Calculations on NaCl-type SnAs with DFT (PBE) yield an electronic DOS in a window of about ±0.2 eV centered on the Fermi energy of 0.337 states/eV per atom, an average vF of 14.24 10⁵ m/s, a direction-averaged Drude plasma frequency of 8.578 eV and a ⟨ρλ⟩ (orientational average) of 9.620 10⁻¹⁶ Ω m².
Calculations on CoPtAgAl in P4mm with SCAN yield an electronic DOS in a window of about ±0.2 eV centered on the Fermi energy of 0.523 states/eV per atom, an average vF of 3.938 10⁵ m/s, a spin polarization ratio near the Fermi energy of -36.90 % and a maximum site-projected spin moment of 1.560 Bohr magnetons.
Calculations on TiMo3N4 in P-3m1 (biaxial ε∥ = +1%, (0001) plane) with DFT-LDA yield an electronic DOS in a window of about ±0.2 eV centered on the Fermi energy of 0.418 states/eV per atom, a strain energy of 3.945 meV/atom and a mean in-plane stress (negative in compression) of 7.073 GPa.
With DFT-LDA, we obtain for TiTaSi4 in F222 an electronic DOS in a window of about ±0.2 eV centered on the Fermi energy of 0.249 states/eV per atom.
Calculations on TaAsF in P3m1 with PBE+D3(BJ) yield an electronic DOS in a window of about ±0.2 eV centered on the Fermi energy of 0.292 states/eV per atom and an average vF of 7.156 10⁵ m/s.
Calculations on PbZrNAs in P3m1 (P = 1 GPa) with r2SCAN meta-GGA yield an electronic DOS in a window of about ±0.2 eV centered on the Fermi energy of 0.383 states/eV per atom and an average vF of 7.487 10⁵ m/s.
With DFT (PBE), we obtain for Ni3Cu3Sn2 in Pm (-3% uniaxial deformation along [100], cell otherwise fixed) an electronic DOS in a window of about ±0.2 eV centered on the Fermi energy of 0.472 states/eV per atom, a strain energy of 7.803 meV/atom and a uniaxial stress (+ tensile, − compressive) of -6.288 GPa.
With DFT (PBE), we obtain for Mo3Mn3Pt2 in P-6m2 (+2.4% uniaxial strain along [1-100]) an electronic DOS in a window of about ±0.2 eV centered on the Fermi energy of 0.964 states/eV per atom.